{"compound": "Nb2S2TeSe", "space_group": "R3m", "system": "-0.75% biaxial strain in the (0001) plane", "method": "PBE+D3(BJ)", "density of states N(E) averaged over approximately EF ± 0.4 eV [states/eV per atom]": 0.766, "⟨σ∥⟩ (tension positive) [GPa]": -1.617}
{"compound": "Ru3AgS3", "space_group": "No. 176", "system": "with the lattice vectors of Mo3AgS3", "method": "DFT-LDA", "mean nearest-neighbor separation [angstrom]": 2.407, "avg. NN distance at the Ru site (11 neighbors) [angstrom]": 2.598}
{"compound": "CuGaW2O8", "space_group": "No. 15", "system": "biaxially strained by +2% in the (100) plane", "method": "r2SCAN meta-GGA", "electron band mass [mₑ]": 1.89}
{"compound": "Tl2Te5", "space_group": "I4/m", "method": "RPBE", "calculated E_gap [eV]": 0.47}